Simulation summary

When (0001)-oriented wurtzite Al0.67Sc0.33N between shorted (111)-oriented aluminum electrodes (8 cation planes thick, ordered alloy with zigzag chains of the rarer cation, fcc Al strained to fit the film, abrupt single-domain model, polarized from bottom to top, with one N vacancy in the layer of cation plane 6 from the bottom, one per 55 Å², neutral cell) is calculated with LDA on r2SCAN+rVV10 geometries (remark: not checked against measurements; an electrode reconstructed), the uncorrected vacancy formation energy referenced to N2 at 0 K is 4.79 eV.